We ran r2SCAN on Cu3MnSe4 in I-42m and found that its Cu–Se nearest-neighbor distance is 2.38 Å and its Mn–Se nearest-neighbor distance is 2.42 Å.